{"compound": "monoclinic HfO2", "space_group": "P21/c", "system": "Nb on Hf's site next to Sn on Hf's site, charge 0, spin 1/2, about C1 symmetry, nucleus: Nb with 7 O at 1.98 to 2.27 Å, part of the defect and with the most spin", "method": "hybrid DFT (HSE06)", "remark": "transition-metal guests' couplings missed their lab check; much of the isotropic part may be the PAW potential's error; the PAW potential put a test molecule's isotropic part far off; the orbital term is left out, and may be large", "principal ⁹³Nb hyperfine value (smallest in size) [MHz]": -27.4, "principal ⁹³Nb hyperfine value (middle in size) [MHz]": -342, "principal ⁹³Nb hyperfine value (largest in size) [MHz]": -370, "core-polarization part of the isotropic ⁹³Nb hyperfine coupling [MHz]": -48.4}